First-principles data

According to GGA-PBEsol, Co_i^0 in CaCoOS [Cmc21, No. 36] (supercell of 32 atoms) (remark: doubtful: the moment doesn't fit the electron count, so bands are partly filled on this k-mesh) has a cell spin magnetic moment of 2.59 μ_B and a maximum atom-resolved spin moment of 1.788 μ_B. According to mBEEF, Bi_Ba in barium lanthanum tantalum oxide Ba2LaTaO6 [R-3, No. 148] (on 1 of 6 sublattice sites) has a cell spin magnetic moment of 1 μ_B and a maximum atom-resolved spin moment of 0.443 μ_B. According to PBEsol+U+SOC, Cr_Hf in 1T-HfS2 [P-3m1, No. 164] (on 1 of 9 sublattice sites) (remark: doubtful: the moment doesn't fit the electron count, so bands are partly filled on this k-mesh) has a cell spin magnetic moment of 2.929 μ_B, a maximum atom-resolved spin moment of 3.046 μ_B and a magnitude of the largest atomic orbital magnetic moment of 0.026 μ_B. At the GGA-PBEsol level, a neutral C-on-Ni antisite in NiCN2 [Cmcm] (32-atom cell) shows a cell spin magnetic moment of 0.000 μ_B and a maximum atom-resolved spin moment of 1.212 μ_B. According to r²SCAN, Zn_Co in gold cobalt oxide AuCoO2 [P63/mmc, No. 194] (on 1 of 8 sublattice sites) (remark: doubtful: the moment doesn't fit the electron count, so bands are partly filled on this k-mesh) has a cell spin magnetic moment of 0.749 μ_B and a maximum atom-resolved spin moment of 0.057 μ_B. At the r²SCAN level, Ge substituting for Li (site 1 of 3) in Li7TaO6 [R3] (1 in 14) shows a cell spin magnetic moment of 1 μ_B. According to r2SCAN+D3(BJ)-ATM, H_i^0 in barium lanthanum ruthenium oxide BaLa2RuO6 [R-3, No. 148] (supercell of 40 atoms) has a cell spin magnetic moment of 7 μ_B and a maximum atom-resolved spin moment of 1.307 μ_B. At the r2SCAN+rVV10 level, Mn_Nb (site 2 of 2) in NbS3-I (on 1 of 8 sublattice sites) shows a cell spin magnetic moment of 4.001 μ_B and a maximum atom-resolved spin moment of 3.850 μ_B. According to GGA-PBEsol, Ni_Zn in chalcopyrite ZnSnAs2 [I-42d, No. 122] (on 1 of 8 sublattice sites) (remark: doubtful: the moment doesn't fit the electron count, so bands are partly filled on this k-mesh) has a cell spin magnetic moment of 0.593 μ_B and a maximum atom-resolved spin moment of 0.215 μ_B. According to r²SCAN, Se_Cu in CuMoO4-III [P-1, No. 2] (on 1 of 4 sublattice sites) (remark: not the ground state) has a cell spin magnetic moment of 1 μ_B and a maximum atom-resolved spin moment of 0.493 μ_B. According to GGA-PBEsol, Sb substituting for Se (site 2 of 3) in Cd2Zn4S3Se3 [Pm] (1 in 6) (remark: doubtful) has a cell spin magnetic moment of 0.090 μ_B and a maximum atom-resolved spin moment of 0.022 μ_B. According to r²SCAN, a neutral Br vacancy (next to 8 Br, 1 La, 1 Na and 2 Sr) in NaSrLaBr6 [P3] (27-atom cell) has a cell spin magnetic moment of 1 μ_B and a maximum atom-resolved spin moment of 0.296 μ_B. At the LDA level, W_Ga in tetragonal AgGaS2 (on 1 of 10 sublattice sites) shows a cell spin magnetic moment of 1 μ_B and a maximum atom-resolved spin moment of 0.618 μ_B. According to r²SCAN, a neutral Sb vacancy in Cs2SnSb2 [C2/c] (30-atom cell) has a cell spin magnetic moment of 1 μ_B and a maximum atom-resolved spin moment of 0.137 μ_B. According to TASK, Ga_i^0 in scandium gallium oxide ScGaO3 [R3, No. 146] (supercell of 40 atoms) has a cell spin magnetic moment of 0.998 μ_B and a maximum atom-resolved spin moment of 0.349 μ_B. According to rVV10, a neutral Ni vacancy (next to 6 Ag and 6 Ni) in Ni7Ag2 [P-31m] (27-atom cell) (remark: doubtful) has a cell spin magnetic moment of 11.29 μ_B. At the HSE06+D3(BJ) level, Gd_Hf (10-fold site) in hafnium telluride Hf3Te2 [I4/mmm, No. 139] (on 1 of 15 sublattice sites) shows a cell spin magnetic moment of 5.744 μ_B and a maximum atom-resolved spin moment of 7.293 μ_B. At the GGA-PBEsol level, Mg_Li in lithium lutetium nickel germanide LiLuNiGe [F-43m, No. 216] (on 1 of 8 sublattice sites) (remark: doubtful) shows a cell spin magnetic moment of 0.369 μ_B and a maximum atom-resolved spin moment of 0.029 μ_B. At the GGA-PBEsol level, Br_F in elpasolite-type K2LiFeF6 (on 1 of 24 sublattice sites) shows a cell spin magnetic moment of 20 μ_B and a maximum atom-resolved spin moment of 4.027 μ_B. At the r2SCAN+rVV10 level, Re substituting for Mn in MnCu2In [Fm-3m] (1 in 8) (remark: doubtful) shows a cell spin magnetic moment of 29.04 μ_B. At the GGA-PBEsol level, Nb_V in SrVSi2O7 [P21/m, No. 11] (on 1 of 4 sublattice sites) (remark: doubtful: it relaxed to a cell whose proportions differ from the given one's by over 8%) shows a cell spin magnetic moment of 2 μ_B and a maximum atom-resolved spin moment of 0.734 μ_B. At the r²SCAN level, Na substituting for Si in stishovite (SiO2) [P42/mnm] (6.25% Na) (remark: doubtful: the moment doesn't fit the electron count, so bands are partly filled on this k-mesh) shows a cell spin magnetic moment of 2.31 μ_B and a maximum atom-resolved spin moment of 0.276 μ_B. At the optB86b-vdW level, a substitutional Re impurity at the Sn site in SnSb₂Te₄ [No. 166] (1 in 4) shows a cell spin magnetic moment of 1.004 μ_B and a maximum atom-resolved spin moment of 0.631 μ_B. At the GGA-PBEsol level, N_O (6-fold site) in barium cerium manganese oxide Ba4CeMn3O12 [R-3m, No. 166] (on 1 of 36 sublattice sites) (remark: not the ground state) shows a cell spin magnetic moment of 26 μ_B and a maximum atom-resolved spin moment of 2.339 μ_B. At the r²SCAN level, Zn_In in barium indium oxide Ba2In2O5 [C2/c, No. 15] (on 1 of 8 sublattice sites) shows a cell spin magnetic moment of 1 μ_B and a maximum atom-resolved spin moment of 0.485 μ_B. According to MS-PBEl, V_Sb^0 in rubidium silver antimonide Rb5AgSb2 [R-3m, No. 166] (supercell of 32 atoms) (remark: doubtful: the moment doesn't fit the electron count, so bands are partly filled on this k-mesh) has a cell spin magnetic moment of 0.750 μ_B and a maximum atom-resolved spin moment of 0.008 μ_B. At the mBEEF level, Cl_O (site 2 of 2) in ReO2F3 [P21/c, No. 14] (on 1 of 16 sublattice sites) shows a cell spin magnetic moment of 1.007 μ_B and a maximum atom-resolved spin moment of 0.782 μ_B. At the optB86b-vdW level, Sn substituting for Al in Cu2GaAlSe4 [I-42m] (1 in 5) (remark: doubtful: the moment doesn't fit the electron count, so bands are partly filled on this k-mesh) shows a cell spin magnetic moment of 0.629 μ_B and a maximum atom-resolved spin moment of 0.085 μ_B. According to GGA-PBEsol, the Co-Ir-Pd compound Co5IrPd6 [Cm, No. 8] (short dopant–dopant distance) (remark: doubtful) has a cell spin magnetic moment of 22.79 μ_B. According to r²SCAN, Te_As in K3BAs2 [C2/c, No. 15] (on 1 of 8 sublattice sites) has a cell spin magnetic moment of 1 μ_B and a maximum atom-resolved spin moment of 0.254 μ_B. According to GGA-PBEsol, Hf_Sr in barium strontium oxide BaSr2O [Fd-3m, No. 227] (on 1 of 16 sublattice sites) (remark: doubtful) has a cell spin magnetic moment of 0.402 μ_B and a maximum atom-resolved spin moment of 0.069 μ_B. At the r2SCAN+rVV10 level, Fe_Si in Ba3SiO5 [I4/mcm, No. 140] (on 1 of 4 sublattice sites) shows a cell spin magnetic moment of 4 μ_B and a maximum atom-resolved spin moment of 3.011 μ_B.